Simulation summary

crystal  symmetry  system  method  result
InAlN2  Pmn21  -  PBEsol  frequency of the highest optical mode at Γ in the computed cell 720.5 cm^-1
MgScAlO₄  R3m  (112̄0) facet, thickness t = 4.9 Å  PBEsol  ⟨dNN⟩ 1.895 Å; height difference between the highest and lowest nuclei in the film 3.500 Å; shortest interatomic distance d_min 1.793 Å
γ-Y₂Si₂O₇  -  (010) facet, thickness t = 5.4 Å  HSE06@PBE  computed bandgap 5.41 eV
CsKBr₂  P3̄m1  (112̄0) facet, thickness t = 7.1 Å  PBEsol  surface energy 0.19 J/m^2